Calculated properties

## CuMg2 (space group Fddd), neutral copper antisite on the magnesium site (site 2 of 2), 36-atom cell, Cu-rich
BLYP results
remark: doubtful: it includes the strain energy of another functional's geometry
energy of formation: 0.00 eV

## Ni4SrO8 (space group R-3m), nickel-site tin (site 1 of 2), 1 in 8
DFT-PBEsol results
length of lattice vector a: 5.792 Å
c lattice constant: 17.59 Å
avg. dopant–NN distance (6 neighbors): 2.044 Å
relative change in volume per atom: 3.967 %

## Cu2AgCl4 (space group P-42m), copper-site cadmium, 1 in 8
DFT-PBEsol results
length of lattice vector a: 5.250 Å
c lattice constant: 5.902 Å
avg. dopant–NN distance (4 neighbors): 2.475 Å
relative change in volume per atom: 2.780 %

## BiInAuNi3(11-20) (space group P3m1), 8.8 Å film
DFT-PBEsol results
density of electronic states g(E) within roughly 0.2 eV on either side of the Fermi level: 0.702 states/eV per atom

## o-silicon diphosphide (space group Pnma)
rVV10 results
harmonic average of the effective mass of holes over crystal directions: 0.653 m_e

## CrLaS3 (space group Pnma), sulfur-site phosphorus (next to 2 Cr), 1 in 24
BEEF-vdW results
net μ_spin per cell: 23 μB
largest on-site spin moment: 2.918 μB

## PtAuCuIn (space group I-4m2)
PET-OMat-S (machine-learned potential) results
bulk modulus K: 141 GPa

## InTl2Hg3Y3Mg3 (space group Imm2)
PET-MAD-S 1.6 (machine-learned potential) results
formation energy per atom: -0.42 eV/atom

## ordered Rb0.5Li0.5Cl (space group P4/nmm), chlorine-site bromine (4-fold site), 3.12% Br
DFT-HSE06 results
computed width of the largest electronic gap close to EF: 5.878 eV
computed gap between the highest occupied and lowest unoccupied levels: 5.878 eV

## V2CaO5 (space group Pmmn), vanadium-site aluminum, 1 in 8
DFT-r2SCAN results
net μ_spin per cell: 0.000 μB
largest on-site spin moment: 0.765 μB

## TiAu2Al (space group P4/mmm), (110) surface, 4.3 Å film
DFT-PBEsol results
γ_surf: 1.26 J/m2

## WTlOBr4 (space group P-1), P substituting for O, 1 in 4
DFT-HSE06 results
density of electronic states g(E) within roughly 0.4 eV on either side of the Fermi level: 0.302 states/eV per atom

## SnAgAu6 (space group P-6m2), neutral silver self-interstitial, 24-atom cell
rev-vdW-DF2 results
density of electronic states g(E) within roughly 0.4 eV on either side of the Fermi level: 0.274 states/eV per atom

## Ti2Se(110) (space group C2/m), 9.8 Å film
DFT-PBEsol results
work function Φ: 3.58 eV

## PtTa8 (space group I4/mmm)
DFT-PBEsol results
lowest zone-center optical phonon frequency (negative if imaginary): 94.72 cm^-1

## GaZrSe(100) (space group P4/nmm), 9.1 Å film
v2-sregTM results
work function Φ: 4.27 eV